Computed values

r2SCAN gives TiNbB3 (space group Cmcm) a L* of 77, a CIELAB a* of -1, a yellowness (b*) of 2 and a chroma C* of 2.
r2SCAN predicts that FeWV (space group P4/nmm, tetragonal) has a L* of 80, a CIELAB a* of 0.00, a yellowness (b*) of -3 and a chroma C* of 3.